Computed values

We ran PBEsol on a random distribution of Al on the Si sublattice of NiSi (Pnma, orthorhombic) (c = 6.2/100 per lattice site, or 12% relative to Si sites only) and found that its minimum interatomic distance r_min for Al-Al pairs is 2.73 angstrom, its shortest Al–Si distance is 2.61 angstrom, its shortest Al–Ni distance is 2.31 angstrom, its minimum interatomic distance r_min for Si-Si pairs is 2.57 angstrom, its shortest Si–Ni distance is 2.22 angstrom and its minimum interatomic distance r_min for Ni-Ni pairs is 2.56 angstrom.